LDA gives iridium on BO₂-terminated BaZrO₃ strained by −2% with strontium and titanium incorporated at the dielectric surface a dead-layer EOT of 0.167 Å of SiO₂ and an interfacial separation energy of 3.84 J/m^2.